Computed values

- freestanding ZrO₂ membrane with (001) faces and 5 cation layers, derived from the centrosymmetric Pbcn polymorph, pristine surface, indexed using lattice parameters 5.0, 5.6 and 5.2 Å: HSE06 on r2SCAN+rVV10 geometries (remark: not checked against measurements; the Pbcn crystal isn't quite a minimum; the k-mesh can miss a band edge) electron affinity (from the bulk band edge, face with the higher vacuum level) 2.72 eV, electron affinity (from the bulk band edge, face with the lower vacuum level) 1.49 eV
- a free-standing (101) film of 8 cation layers cut from polar orthorhombic (Pca21) HfO2, polar axis c, at -1.5% biaxial strain, with 1 × (OH⁻ added on the positive face and H⁺ added on the negative face) per 35 Å² cell: r2SCAN+rVV10 (remark: not checked against measurements; sensitive to the arrangement of H; the k-mesh can miss a band edge) electron affinity (from the bulk band edge, polarization's positive face) 1.44 eV, electron affinity (from the bulk band edge, polarization's negative face) 1.32 eV